First-principles data

HSE run on 3C-SiC (space group F-43m), I on C's site, charge +1 (remark: from a small supercell, whose images affect the defect strongly) finished: distance from I to Si (the 4 nearest Si) = 2.43 Å, stretching force constant between I and Si (the 4 nearest Si) = 8.4 eV/Å²